Computed values

crystal; symmetry; case; theory; result
monoclinic Nb2O2F3; C2/c, monoclinic; biaxially strained by +3% in the (001) plane, cell otherwise fixed; PET-MAD-S 1.6 (machine-learned potential); "strain energy 15.07 meV per atom; direction-averaged in-plane stress σ_ip (positive for tension) 6.159 GPa"
SiC; I-4m2; +1% biaxial strain in the (001) plane; PET-OMAD-S (machine-learned potential); "strain energy 1.376 meV per atom; direction-averaged in-plane stress σ_ip (positive for tension) 1.993 GPa"
TaNb3P4; C2; +2.25% uniaxial strain along [100], other dimensions held; r²SCAN; "strain energy 10.25 meV per atom; uniaxial tensile stress (negative in compression) 9.174 GPa"
orthorhombic La2ZrTiO7; Cmc21, orthorhombic; uniaxial strain ε = -2% along [100]; PBEsol; "strain energy 2.500 meV per atom; uniaxial tensile stress (negative in compression) -2.272 GPa"